Calculated properties

An O atom (neighbours Zn at 1.85 Å (which has 3 O), Ga at 1.90 Å (4 O), In at 2.12 Å (3 O); 2.68 Å from the defect) at an O vacancy (charge 0; the missing O was bonded to 2 In and 1 Zn; nearest metals In at 2.1 Å, In at 2.2 Å, Zn at 2.5 Å, Zn at 2.8 Å and Zn at 3.6 Å) in low-density a-InGaZnO<sub>4</sub> model with ρ = 4.75 g·cm⁻³ (1 eV broadening, energy scale calibrated to ZnO's measured peak) was studied in r2SCAN with a full core hole (remark: such values missed their lab check; a learned potential made the glass), where its onset of the O K-edge absorption (where the cross-section reaches 0.25 Mb) equals 531.47 eV, its centroid of the O K-edge absorption (over 528 to 548 eV) equals 538.51 eV, its peak energy of the O K-edge absorption (1st of 4 peaks) equals 534.9 eV, its peak energy of the O K-edge absorption (2nd of 4 peaks) equals 538.2 eV, its peak energy of the O K-edge absorption (3rd of 4 peaks) equals 541.5 eV and its peak energy of the O K-edge absorption (4th of 4 peaks) equals 545.4 eV.